Simulation summary

Compound; Space group; System; Functional; Bulk modulus B [GPa]; experiment
Ta8LaN; I4/mmm, No. 139; -; r2SCAN; 180; -
ZrCuSn; Pnma; -; r2SCAN; 122; -
ScAlCO; P63mc; -; r2SCAN; 185; -
Os2SrAs2; I4/mmm, No. 139; -; r²SCAN+rVV10; 92; -
beta′-ZnCu; -; -; r2SCAN; 136; bulk modulus 116 GPa
NaInS2; R-3m; -; r2SCAN; 53; -
BeNiSc; Cmcm, No. 63; -; r2SCAN; 123; -
LuB3O6; C2, No. 5; -; r2SCAN; 63; -
GaIrTh; P-62m, No. 189; -; r2SCAN; 141; -
Os2YbSi2; I4/mmm, No. 139; -; r2SCAN; 163; -
Hf2CN4; Immm, No. 71; -; r2SCAN; 145; -
IrV2B2; P4/mbm, No. 127; -; r2SCAN; 295; -
SnAgSbTe3; Imm2, No. 44; -; r²SCAN+rVV10; 51; -
PtCeSb; P6_3mc, No. 186; -; r2SCAN; 88; -
Mo3O8Cl2; P1, No. 1; -; r²SCAN+rVV10; 34; -
Ga5Nb; I4/mmm, No. 139; -; PBE; 95; -
V2ScB4C; P6_3/mmc, No. 194; spin-restricted; r2SCAN; 251; -
barium hexaboride; Pm-3m, No. 221; -; r2SCAN; 150; -
GdLuGa2Al4; P4/mmm; -; r2SCAN; 79; -
La2Ca2Sb2O; I4/mmm, No. 139; -; r²SCAN+rVV10; 58; -
Co2EuGe2; I4/mmm, No. 139; -; r2SCAN; 99; -
Zn4KAs3; R3m, No. 160; -; r²SCAN+rVV10; 49; -
Cs2MnSnTe4; Fddd; -; r²SCAN+rVV10; 14; -
PdPbTe; P2_13, No. 198; -; r²SCAN+rVV10; 80; -
nickel chromate; Cmcm, No. 63; -; r2SCAN; 88; -
GdBS3; P-1; -; r2SCAN; 51; -
Ti2LiSi2; P4/mbm, No. 127; -; r2SCAN; 114; -
Te4O11F2; C2, No. 5; -; r2SCAN; 122; -
ThY2S4; Cmmm, No. 65; -; r2SCAN; 65; -
Ir3Os2Ta2Zr3; Immm, No. 71; -; PBE; 213; -
K3NaP6; F222; -; r²SCAN+rVV10; 22; -
IrNbGe; Pnma, No. 62; -; r2SCAN; 242; -